protonolysis reaction Ti(NH<sub>2</sub>)<sub>3</sub>I(g) + NH<sub>3</sub>(g) → Ti(NH<sub>2</sub>)<sub>4</sub>(g) + HI(g) / ωB97M-V//ωB97X-D3(BJ) (remark: this method missed its lab check on transition metals' reaction enthalpies) / H(products) − H(reactants) at 298 K: 87.8 kJ mol⁻¹ / Gibbs free energy of the products relative to the reactants at 100 °C and 1 bar: 85.9 kJ mol⁻¹ / Gibbs free energy of the products relative to the reactants at 200 °C and 1 bar: 84.9 kJ mol⁻¹ / Gibbs free energy of the products relative to the reactants at 300 °C and 1 bar: 83.6 kJ mol⁻¹ / Gibbs free energy of the products relative to the reactants at 400 °C and 1 bar: 82.1 kJ mol⁻¹
(10-10) surface of β-Si<sub>3</sub>N<sub>4</sub> with NH<sub>2</sub> and NH coverages of 4.5 and 4.5 nm⁻², O atom (in C5H7O2, which has no bond to the surface; bonded to C; accepting 3 H bonds from N; one of 2 alike) of reacted acetylacetone (enol) (split into C5H7O2 (with no bond to the surface) and H (on N)), adsorbed at an areal density of 0.76/nm² / PBEsol ΔSCF on r²SCAN+rVV10 geometries (remark: its lab check passed, but had no case like this; other products may be lower) / O 1s BE (vs. E<sub>vac</sub> of the adsorbate-free surface, one-point calibration to experiment): 534.98 eV
decomposition of Si<sub>2</sub>Cl<sub>6</sub>* to SiCl<sub>2</sub>SiCl<sub>3</sub>* + Cl* on Co/Si-terminated CoSi(100) preloaded with 1.9 (EtCp)/nm², 1.56 nm² surface supercell / optB88-vdW//rev-vdW-DF2 (remark: the same calculation in rev-vdW-DF2 missed its lab check on clean surfaces' barriers; the clean surface's cell may differ in width) / transition-state energy relative to that on the clean surface, both referenced to the gas phase: 0.03 eV
InGaZnO<sub>4</sub> (IGZO), recoiling O atom, layered Ga/Zn-ordered phase, axes b < a < c, first shell 3 In and 1 Zn, N = 182, 0 K, initial velocity ~3° off [-100], 30° from the nearest neighbour bond, In atom 1.9 Å along the track at 1.1 Å impact parameter / r²SCAN molecular dynamics (remark: may be off, as a trajectory didn't conserve energy well) / peak displacement of the struck atom (15.7 eV recoil): 2.98 Å / peak displacement of the struck atom (17.2 eV recoil): 3.10 Å
CCO on Ir(100) / r²SCAN+rVV10//rev-vdW-DF2 (remark: the same calculation in rev-vdW-DF2 missed its lab check) / formation energy (gas-phase references: CH<sub>4</sub>, H<sub>2</sub>O, H<sub>2</sub>): 2.64 eV
sapphire (alumina), Hf<sub>Al</sub>–Hf<sub>Al</sub> center, most stable geometry for each charge state / DFT (r2SCAN) (remark: the supercell may bias an open shell's anisotropy; not checked against measurements) / biaxial strain coefficient of the formation energy ((001) plane, tensile strain positive) in charge state +1, Fermi energy at the valence-band maximum: -555 meV/% / first derivative of the defect formation energy with respect to tensile strain, [100] uniaxial stress, q = +1, Fermi level pinned at the top of the valence band: -196 meV/%
α-cristobalite SiO2(101) with 4.9 single silanols per nm², band of the Si-O stretch of OH bonded to Si (mixed with the motion of the slab's own bonds; bend of OH bonded to Si; the higher in wavenumber of 2 such; 2 modes per cell) at the reacting site after the step O-SiH2I* + H2O → O-SiH2(OH)* + HI (earlier: SiH2I2 binds at O-H and loses I as HI), 1.6 nm² cell / DFT-PBEsol (remark: such values missed their lab check in r2SCAN+rVV10; the product may have lower forms) / intensity-weighted band centre (harmonic): 939 cm^-1
Ru (ruthenium) (P6<sub>3</sub>/mmc), randomly placed Ti atoms on Ru sites, defect-to-lattice-site ratio 6.2:100 / LDA on PBEsol geometries / g(E<sub>F</sub>), electronic density of states per atom at the Fermi level: 0.83 states/(eV atom)
m-HfO<sub>2</sub>(001) on a-SiO<sub>2</sub>, O atom (bonded to 2 Si at 1.63 Å with an angle of 135°; 4.0 Å from the defect's centre; 4.5 Å into the amorphous SiO2 from the other interface) at interstitial H (charge +1; 6.7 Å into the amorphous SiO2 from the interface) in a stack / r²SCAN ΔSCF on HSE06 geometries (remark: atoms' shifts narrowly missed their lab check; one small model of the interface; includes this model's interface dipole) / shift in the oxygen 1s binding energy from its average in the interior of the monoclinic HfO<sub>2</sub> in the structure without the defect: 2.77 eV
amorphous GaZnO_x (Ga/Zn = 2/1), O atom (bonded to 1 Ga and 2 Zn at 1.83 to 1.95 Å), quenched structure 6, no defects / HSE06 on r²SCAN geometries (remark: such values missed their lab check; a learned potential made the glass) / oxygen-17 quadrupolar coupling C_Q: 4.27 MHz
amorphous SiO<sub>2</sub> (OH/Si = 1/6, modeled as Si<sub>36</sub>O<sub>75</sub>H<sub>6</sub>), one NO molecule, energetically preferred site in one glass model, centered 3.14 Å from the nearest atom of the unperturbed network, closest approach N–H at 2.10 Å, guest at rest / r²SCAN+rVV10 (remark: the glass is a bond-switching model; the search can miss sites where the gas takes an electron or reacts) / net Bader charge on the molecule: 0.01 e / on-molecule spin as a fraction of the free-molecule spin (S/S<sub>free</sub>): 0.97 / bond length of the molecule: 1.163 Å / maximum displacement magnitude among the glass matrix atoms: 1.06 Å / strain energy E<sub>strain</sub> of the host glass: 0.05 eV
clean Co(0001), Br atom (bonded to Hf, and to Co of the surface; one of 2 alike) of intact adsorbed HfBr4, adsorbed at an areal density of 1.19/nm² / PBEsol ΔSCF on r²SCAN+rVV10 geometries (remark: not checked against measurements) / Br 3d5/2 binding energy shift relative to Br bonded to Hf in gas-phase HfBr<sub>4</sub> (work function of the adsorbate-free surface added): -2.09 eV
gaseous Co(O)H, name: hydridooxocobalt / binary-encounter-Bethe (BEB) theory on G0W0 levels//ωB97X-D3(BJ) (remark: not checked against measurements) / total ionization cross section at an incident electron energy of 12 eV: 0.114 Å² / total ionization cross section at an incident electron energy of 15 eV: 0.783 Å² / total ionization cross section at an incident electron energy of 20 eV: 1.96 Å² / total ionization cross section at an incident electron energy of 30 eV: 3.51 Å² / total ionization cross section at an incident electron energy of 50 eV: 4.92 Å² / total ionization cross section at an incident electron energy of 70 eV: 5.39 Å²
hydroxylated wurtzite ZnO(0001) with a bridging OH density of 5.6 × 10¹⁴ cm⁻², surface O atom (bonded to H and Zn, and to In of the adsorbate; 0.6 Å above the adsorbate-free surface's top heavy atom) beside the adsorbed product of the step O-H* + InCp → O-In* + CpH, adsorbed at an areal density of 0.92/nm² / r²SCAN ΔSCF on r²SCAN+rVV10 geometries (remark: its lab check passed, but had no case like this; the slab has an unscreened polarization field; the slab's own field lowers the top's lines by roughly 0.2 eV against the substrate's; the product may have lower forms) / O 1s BE (vs. E<sub>vac</sub> of the adsorbate-free surface, one-point calibration to experiment): 534.49 eV / E<sub>B</sub>(O 1s) − E<sub>B</sub>(substrate O 1s): 1.22 eV / initial-state O 1s chemical shift referenced to the substrate signal: 0.33 eV
amorphous In-Ga-Zn oxide (In:Ga:Zn = 5:1:6), In atom (bonded to 5 O; 3.14 Å from the defect) at interstitial H (charge -1; as H on metal; nearest metals Zn at 1.7 Å, Zn at 1.8 Å, Zn at 2.9 Å, Zn at 2.9 Å and In at 3.1 Å) / DFT (r2SCAN) (remark: not checked against measurements; a learned potential made the glass; usually not the lowest form at this charge; without the cell's charged background, about 0.2 eV higher per unit of positive charge; with the core hole its sign may differ) / initial-state ΔBE(In 1s) vs. the In mean in the defect-free film: -0.14 eV / initial-state ΔBE(In 1s) vs. the same atom without the defect: 0.00 eV
amorphous InGaO_x (In/Ga = 1/5), Ga atom (bonded to 4 O; 2.89 Å from the defect) at an O vacancy with one H 4.1 Å away (charge +1; as H on metal; the missing O was bonded to 3 Ga; the metals nearest to the vacant site are Ga at 2.2 Å, Ga at 2.6 Å, Ga at 2.9 Å, Ga at 3.1 Å and Ga at 3.1 Å) / DFT (r2SCAN) (remark: not checked against measurements; a learned potential made the glass; without the cell's charged background, about 0.2 eV higher per unit of positive charge; with the core hole its sign may differ) / initial-state ΔBE(Ga 1s) vs. the Ga mean in the defect-free film: 0.00 eV / initial-state ΔBE(Ga 1s) vs. the same atom without the defect: -0.01 eV